1. Ta–O bond scission in TaO(OH)2-OTaO(OH)2, a molecular model of Ta2O5, via acidic hydrolysis with H3O⁺ in water, 1 further explicit water, etchant at 1 mol/L, hydrolysis: LC-ωPBE-D3(BJ)/SMD//B3LYP-D4 (remark: this method missed its lab check; includes the metal's uptake of water; the metal may hold too few waters; with so few waters the separated reactants lie too high, so the etchant seems too reactive; forms with a further bridge, which can be much lower, were left out) reactant-complex free energy at 25 °C, referenced to the free reactants -59.3 kJ mol⁻¹, product-complex free energy at 25 °C, referenced to the free reactants 0.6 kJ mol⁻¹
2. aqueous cleavage of the As-O bond of As(OH)2-OAs(OH)2 (a cluster model of the native oxide of a III-V compound of As) by H3PO4, 3 further explicit waters, etchant at 1 mol/L, direct path with no adduct: ωB97M-V/C-PCM//B3LYP-D4 (remark: this method missed its lab check) reactant-complex free energy at 25 °C, referenced to the free reactants 57.7 kJ mol⁻¹, Gibbs energy of the transition state relative to the separated reactants (As-O forms and As-O breaks, 25 °C) 60.9 kJ/mol, product-complex free energy at 25 °C, referenced to the free reactants 21.7 kJ mol⁻¹